Calculated properties

Sr2Ag3In4Sn (P-4m2), neutral Sn-on-In antisite (site 1 of 3), 30-atom cell, from the pure elements by r²SCAN -> E$_{form}$ -0.05 eV
Ta$_{2}$W$_{2}$Mo$_{3}$P$_{7}$ (P3m1, no. 156), neutral Ta self-interstitial, 56-atom cell, from the pure elements by r2SCAN+SOC -> E$_{form}$ 6.99 eV
Ta2W5MoN8 (P1), neutral N vacancy (site 3 of 8), 32-atom cell, from the pure elements by HSE (remark: doubtful: it includes the strain energy of another functional's geometry) -> E$_{form}$ -0.51 eV
TaSn$_{2}$Pt$_{2}$Se$_{10}$ (P$\bar{3}$m1, no. 164), neutral F interstitial, 45-atom cell, from the pure elements by rev-vdW-DF2 (remark: doubtful: it includes the strain energy of another functional's geometry) -> E$_{form}$ -2.40 eV
TaWCr$_{4}$ (F$\bar{4}$3m, no. 216), neutral vacant Ta site, 24-atom cell, from the pure elements by GGA-PBEsol -> E$_{form}$ 4.06 eV
LaAu2Ge2 (P4/nmm), neutral O interstitial, 40-atom cell, from the pure elements by SevenNet-l3i5 (machine-learned potential) -> E$_{form}$ -2.17 eV
hafnium titanium tin sulfide (HfTiSnS6) (P3m1), neutral S-site vacancy (site 1 of 6), 36-site supercell, all Δμ = 0 relative to the elemental phases by HSE06+D3(BJ) (remark: doubtful: it includes the strain energy of another functional's geometry) -> E$_{form}$ 2.83 eV
Mg$_{2}$In$_{3}$GaO$_{8}$ (R$\bar{3}$m, no. 166), neutral antisite Mg on the In sublattice, 56-atom cell, from the pure elements by PET-OMat-S (machine-learned potential) -> E$_{form}$ -1.47 eV
Al$_{3}$B$_{2}$N$_{5}$ (R3m, no. 160), neutral vacant N site (site 2 of 5), 40-atom cell, from the pure elements by PET-OMat-S (machine-learned potential) -> E$_{form}$ 3.58 eV
Sc$_{4}$WRu$_{5}$ (P4/mmm, no. 123), neutral antisite Sc on the W sublattice, 40-atom cell, from the pure elements by r²SCAN -> E$_{form}$ -1.84 eV
TiMo$_{2}$Si$_{2}$C$_{5}$ (R3m, no. 160), neutral vacant Mo site (site 2 of 2), 40-atom cell, from the pure elements by r2SCAN+SOC -> E$_{form}$ 2.89 eV
La$_{3}$Zn$_{2}$Ga (Cmmm, no. 65), neutral vacant La site (next to 4 Ga and 4 Zn), 24-atom cell, from the pure elements by GGA-PBEsol -> E$_{form}$ 1.58 eV
TiTa$_{2}$AlC$_{2}$ (P6$_{3}$/mmc, no. 194), neutral vacant C site, 48-atom cell, from the pure elements by r2SCAN+SOC -> E$_{form}$ 2.14 eV
Rb$_{2}$CdPb (Cmcm, no. 63), neutral vacant Rb site, 32-atom cell, from the pure elements by r2SCAN+rVV10 (remark: doubtful: it includes the strain energy of another functional's geometry) -> E$_{form}$ 1.29 eV
In$_{2}$Ga$_{2}$Al$_{3}$Sb$_{7}$ (Imm2, no. 44), neutral antisite Sb on the In sublattice, 28-atom cell, from the pure elements by MACE-MPA-0 (machine-learned potential) -> E$_{form}$ 0.99 eV
Ba$_{2}$CaAu (R3m, no. 160), neutral O interstitial, 28-atom cell, from the pure elements by r²SCAN -> E$_{form}$ -5.82 eV
Mg$_{5}$LaY$_{2}$ (I4/mmm, no. 139), neutral antisite La on the Y sublattice, 40-atom cell, from the pure elements by rMS-RPBEl (remark: doubtful: it includes the strain energy of another functional's geometry) -> E$_{form}$ 0.12 eV
AlHfNbO$_{6}$ (P4$_{2}$nm, no. 102), neutral vacant Nb site, 36-atom cell, from the pure elements by r2SCAN+rVV10 -> E$_{form}$ 17.16 eV
InAlPSb (P2$_{1}$/m, no. 11), neutral antisite In on the Al sublattice, 32-atom cell, from the pure elements by GGA-PBEsol -> E$_{form}$ 0.75 eV
Be2ZnTe3 (Cc), neutral Be vacancy (site 2 of 2), 36-atom cell, from the pure elements by r²SCAN -> E$_{form}$ 2.39 eV
Fe$_{3}$Sn$_{7}$ (Im$\bar{3}$m, no. 229), neutral vacant Fe site, 40-atom cell, Sn-rich by HSE (remark: doubtful: it includes the strain energy of another functional's geometry) -> E$_{form}$ 0.33 eV
Pt5S5Se4Te (P3m1), neutral Pt vacancy (site 5 of 5), 45-atom cell, from the pure elements by r2SCAN+D3(BJ)-ATM -> E$_{form}$ 3.69 eV
In$_{5}$Ga$_{3}$N$_{8}$ (Pm, no. 6), neutral vacant In site (site 2 of 5), 32-atom cell, from the pure elements by GGA-PBEsol -> E$_{form}$ 6.22 eV
MgRh$_{2}$PtB (P4/mmm, no. 123), neutral vacant B site, 30-atom cell, from the pure elements by GGA-PBEsol -> E$_{form}$ 1.15 eV